According to DFT (r2SCAN), Ni5CaAs3 (Cmcm) has a spectral extent of optical hyperbolicity of 0.00 eV and an interband ε_2 averaged over 800–2500 nm of 36.